We ran rev-vdW-DF2//r2SCAN+rVV10 on the reaction HF(g) → HF(surface, split or whole) on HF/hydroxylated m-HfO2(001), θ(HF) = 0.9 nm⁻², bridging OH before adsorption 7.6 nm⁻² (1.05 nm^2 surface supercell) (remark: not checked against measurements) and found that its mean reaction energy between zero coverage and this coverage is -1.43 eV.
When an In atom (neighbours O at 2.05, 2.12, 2.18, 2.19 and 2.22 Å; nearest metal Zn at 3.06 Å; 4.6 Å from the defect) at an O vacancy holding one H (charge 0; as H on metal; the missing O was bonded to 3 In; nearest metals In at 2.1 Å, In at 2.1 Å, In at 2.2 Å, Zn at 2.9 Å and Ga at 3.5 Å) in InGaZnO4 quenched into the amorphous state at 3 K ps⁻¹ is calculated with r2SCAN meta-GGA (remark: not checked against measurements; a learned potential made the glass; it may ionize in a larger cell; this method's Ga and In couplings were 30 to 70% too small in two measured radicals; the isotropic part lacks core polarization; this form is never the stable one in HSE06), the ¹¹⁵In isotropic hyperfine coupling constant is 183 MHz, the A_min(¹¹⁵In) (hyperfine principal value of smallest magnitude) is 179 MHz, the ¹¹⁵In hyperfine interaction along the principal axis of second-strongest coupling is 179 MHz and the largest-magnitude eigenvalue of the In-115 hyperfine matrix is 191 MHz.
When the gas-phase reaction YCl3(NH3) → YCl3 + NH3 is calculated with PBE0-D3(BJ) (remark: not checked against measurements), the BDE at 298 K is 142.1 kJ mol⁻¹ and the ΔS_rxn at 298 K and 1 bar is 130 J/(mol K).
We ran optB88-vdW//rev-vdW-DF2 on Al(CH3)3 on Al-terminated theta-phase CuAl2(001) with a preadsorbed chlorine density of 5.5 × 10¹⁴ atoms/cm² (cell cross-section 1.46 nm^2) (remark: the same calculation in rev-vdW-DF2 missed its lab check on clean surfaces; the surface itself rearranges; the layer rearranges into a higher form than its reference, and a lower one may exist) and found that its adsorption energy ΔE_ads (exothermic negative) is -0.96 eV.
When the gas-phase dissociation CH2I2⁺ (rearranged) → CHI2⁺ + H is calculated with ωB97M-V//ωB97X-D3(BJ) (remark: not checked against measurements), the ΔE_diss(0 K) is 2.82 eV.
When H2 surface species on an Al3Ta(110) slab with aluminum termination is calculated with r2SCAN+rVV10//rev-vdW-DF2 (remark: the same calculation in rev-vdW-DF2 missed its lab check on binding energies), the free energy of adsorption with harmonic vibrational contributions at 200 °C and 10 Pa is 0.64 eV, the free energy of adsorption with harmonic vibrational contributions at 300 °C and 10 Pa is 0.78 eV and the free energy of adsorption with harmonic vibrational contributions at 400 °C and 10 Pa is 0.91 eV.
When anatase TiO2 with 1 In for Ti and 1 Sb for Ti in 8 formula units (lowest arrangement found, stress-free, space group P1, the ideal anatase cell's axes a ≤ b) is calculated with r2SCAN+rVV10 (remark: not checked against measurements; from finite fields, so perhaps 2-3% low), the optical dielectric constant ε_opt (E ∥ a) is 5.31, the clamped-ion permittivity along the b axis is 5.20 and the ε∞ (E ∥ c) is 5.04.
We ran transition-state theory on ωB97M-V//r2SCAN+rVV10 on the reaction N-H* + TaCl5 → N-TaCl4* + HCl on amorphous Si3N4, surface groups: 4.3 NH2/nm² + 4.3 NH/nm² (1.16 nm² supercell, gas pressure 10 Pa) (remark: r2SCAN+rVV10 missed its lab check on sticking probabilities; its edge-sharing tetrahedra may be unusually reactive; one patch of a glass that a learned potential made; the slab has a lower form) and found that its log10 of the reaction probability per impingement at T = 250 °C is 0.0.
We ran PBEsol (partly with r2SCAN force constants) + T-matrix and Boltzmann transport on the point defect Mn_Si in 4H-CSi (4H, site Si_k, q = +1, 2S = 2, no phonon-carrier scattering, directional avg.) (remark: the same calculation in r2SCAN missed its lab check on dopants that give free carriers; the defect's scattering is probably a little low; leaves out scattering by the defect's spin or reorientation; from a small supercell, whose images affect the defect strongly) and found that its lattice thermal conductivity κL (300 K, 1e17 defects/cm³) is 425 W/mK, its κph (T = 300 K, n_def = 1 × 10¹⁸ cm⁻³) is 418 W/mK, its κL at room temperature with 1 × 10¹⁹ defects/cm³ is 368 W/mK, its κph (T = 300 K, N_def = 1 × 10²⁰ cm⁻³) is 227 W/mK and its phonon heat conductivity for 1 × 10²¹ defects per cubic centimeter at room temperature is 101 W/mK.
We ran r2SCAN+rVV10 on the etch step *WF3 + *F → WF4(g) (the W is an adatom, and takes F from the terrace) on W(110) at a terrace loading of 0.9 F/nm² (1.13 nm^2 surface supercell) (remark: a structure isn't fully relaxed) and found that its ZPE correction to the reaction energy toward the non-interacting products is -0.02 eV.
When the reaction Mo(PhEt)2 → C16H19Mo* + H* (by C-H scission; Mo(PhEt)2 = bis(ethylbenzene)molybdenum) at a full inhibitor layer of bis(dimethylamino)dimethylsilane (bound by SiMe2(NMe2)2 → SiC6H17N2* + ½ H2; 2.0 per nm²), less one molecule per cell, on bare Mo(110) (1.54 nm² cell) is calculated with rev-vdW-DF2//r2SCAN+rVV10 (remark: not checked against measurements; a spectator ligand has slipped on or left its metal), the activation energy from the adsorbed state is 0.03 eV.
We ran r2SCAN meta-GGA on the point defect As_Ga in zinc blende AsGa [F-43m] (ground-state structure at each charge state q) and found that its (+/2+) charge transition level above the VBM is 0.18 eV, its pressure coefficient of the (+2/+1) transition level relative to the valence band maximum is 8 meV/GPa and its d(EC − ET)/dp, +2/+1 level is 103 meV/GPa.
When γ-TiH [P42/mmc] (r2SCAN structure) is calculated with LAK + Boltzmann transport with a constant relaxation time (remark: the same calculation in r2SCAN missed its lab check on Hall coefficients for a constant mean free path; the lattice has imaginary phonons at 295 K in one or more functionals; a component's sign depends on the scattering that is assumed; so anisotropic that a polycrystal's value can lie far from the mean), the weak-field ordinary Hall coefficient at 295 K with the magnetic field along the a axis is 0.362 ×10⁻¹⁰ m³/C, the ordinary Hall resistivity per unit field ρH/B at 295 K for weak B along c (negative for electron-like conduction) is 2.73 ×10⁻¹⁰ m³/C and the 295 K ordinary Hall coeff. (low field, avg. over directions, − for electrons, + for holes) is 1.15 ×10⁻¹⁰ m³/C.
We ran rev-vdW-DF2 on C in place of one Si atom 5.1 Å below the Si-terminated C49-TiSi2(021) surface (axes a < c < b) (remark: the real surface would probably be partly covered by its own adatoms) and found that its height of the carbon atom over the uppermost atoms of the pristine surface is -4.80 Å, its off-site displacement of C is 0.33 Å, its shortest C–Si distance is 2.08 Å, its shortest C–Ti distance is 2.35 Å, its Bader charge on C is -1.53 e and its maximum host-atom displacement is 0.21 Å.
We ran DFT (PBEsol) on the point defect Ce_Mg in MgO [Fm-3m] (net charge +2 e) and found that its onsite force constant Φii of the cerium atom along any direction is 27.2 eV/Å².
When Ir(CH2CHCH2)(CH2CCH2)* → Ir(CH2CHCH2)* + CH2CCH2* over the Si-terminated (011) facet of IrSi (b < a < c) is calculated with RPBE//rev-vdW-DF2 (remark: this method puts whole depositions too far uphill), the reaction energy with each species adsorbed separately is 0.23 eV.